Calculated properties

[r2SCAN+rVV10] Rb3HgCl5 (space group I4/mcm): average Bader charge of Rb = 0.87 e, average Bader charge of Hg = 0.85 e, average Bader charge of Cl = -0.69 e
[r2SCAN] Pa3Ni4Si4 (space group Immm, no. 71): volume = 16.3 Å^3/atom
[r2SCAN] Mn3FeN4 (space group I-42m, no. 121): avg. Im ε_inter for λ from 800 to 2500 nm = 28
[r2SCAN] MgCo6Ge6 (space group P6/mmm, no. 191): Co 3d orbital occupancy per atom = 8.0, barycentre of the filled part of the Co 3d band referenced to the Fermi energy = -1.79 eV, Ge 4s orbital occupancy per atom = 1.5, barycentre of the filled part of the Ge 4s band referenced to the Fermi energy = -9.29 eV, Ge 4p orbital occupancy per atom = 3.0, barycentre of the filled part of the Ge 4p band referenced to the Fermi energy = -4.25 eV
[HSE06] Gd5Mo2O12 (space group P1, no. 1): calculated min. direct gap = 1.70 eV
[r2SCAN+U shifted to the HSE06 gap] CrTcF6 (space group C2/m): index of refraction along c at a wavelength of 589 nm = 2.17, refractive index along the b axis at 589 nm = 2.25, refractive index n at 589 nm for polarisation normal to (100) = 2.94
[r2SCAN] Ca10Si6F (space group I-42m, no. 121): average Bader charge of Ca = 1.34 e, average Bader charge of Si = -2.09 e, average Bader charge of F = -0.91 e
[r2SCAN] RhGeSb (space group P2_1/c, no. 14): ε″ (interband, 3 eV) = 19, ε″ (interband, 5 eV) = 10